1. orthorhombic La$_2$CuSi$_3$ [Fmmm, no. 69]: r2SCAN meta-GGA permittivity at 633 nm (ε1) 2.3, permittivity at 633 nm (ε2) 18
2. CaGeAs [P4/nmm]: r2SCAN meta-GGA permittivity at 633 nm (ε1) 9.3, permittivity at 633 nm (ε2) 10